First-principles data

When HfTiC (R3m) is calculated with DFT (PBEsol), the volume is 14 Å³/atom. When orthorhombic GaAl3As4 (Amm2) (+2.4% (100) biaxial strain) is calculated with DFT (PBE), the volume is 25 Å³/atom. When trigonal Hg4S2SeTe (P3m1) (P3m1-type order, 20% pairs of dissimilar atoms) is calculated with Stillinger-Weber (force field), the volume is 28 Å³/atom. We ran DFT (PBE) on monoclinic InGa2AlO6 (Cm) (-1.6% (001) biaxial strain) and found that its volume is 11 Å³/atom.